stibnite antimony trisulfide, Pd_Sb (5-fold site), 1 out of 16 | rVV10 | total magnetic moment per cell 1 Bohr magnetons | maximum local spin moment 0.338 Bohr magnetons
Sn2ZrF8 [#12], Au_Sn, 1 out of 6 | DFT (PBEsol) (remark: doubtful) | total magnetic moment per cell 0.000 Bohr magnetons | maximum local spin moment 0.000 Bohr magnetons
Cu2MnSiS4 [I-42m], neutral Cu-on-Si antisite, 32-atom cell | r2SCAN+rVV10 | total magnetic moment per cell 17 Bohr magnetons | maximum local spin moment 4.268 Bohr magnetons
Sn3S5Se, Bi_S (site 2 of 2) in a sheet, 1 out of 20 | r2SCAN meta-GGA | total magnetic moment per cell 1 Bohr magnetons | maximum local spin moment 0.305 Bohr magnetons
Mg2InCr3S8 [#166], vanadium incorporated on the Cr sublattice, 1 out of 6 | r2SCAN+rVV10 (remark: not the ground state) | total magnetic moment per cell 17 Bohr magnetons | maximum local spin moment 2.916 Bohr magnetons
WMoSeTe3 [P3m1], Fe substituting for Mo (site 1 of 2), 1 in 6 | r2SCAN+rVV10 | total magnetic moment per cell 1.994 Bohr magnetons | maximum local spin moment 2.352 Bohr magnetons
ordered InTe0.25Se0.5S0.25 [#6], Ge_In (site 4 of 8), 1 out of 16 | optPBE-vdW (remark: doubtful: the moment doesn't fit the electron count, so bands are partly filled on this k-mesh) | total magnetic moment per cell 0.557 Bohr magnetons | maximum local spin moment 0.069 Bohr magnetons
gallium nitride (GaN), Rh_Ga, 1 out of 18 | r2SCAN+rVV10 | total magnetic moment per cell 2 Bohr magnetons | maximum local spin moment 1.114 Bohr magnetons
CuCoNiO4 [#74], Cl_O (next to 1 Co, 1 Cu and 2 Ni), 1 out of 16 | DFT-LDA | total magnetic moment per cell 0.955 Bohr magnetons | maximum local spin moment 0.402 Bohr magnetons
monoclinic CaGe2O5, Au_Ge (4-fold site), 1 out of 8 | PBEsol+D3(BJ) | total magnetic moment per cell 0.999 Bohr magnetons | maximum local spin moment 0.274 Bohr magnetons
Mg2Zn4SeTe5 [P3m1], neutral Zn-on-Te antisite (site 5 of 5), 36-atom cell | DFT-LDA (remark: doubtful: a missing or small moment may come from starting with too little spin, or none) | total magnetic moment per cell 0.000 Bohr magnetons | maximum local spin moment 0.000 Bohr magnetons
barium titanate (BaTiO3) [#20], Ru_Ti (site 1 of 2), 1 out of 6 | r2SCAN+rVV10 | total magnetic moment per cell 2 Bohr magnetons | maximum local spin moment 1.237 Bohr magnetons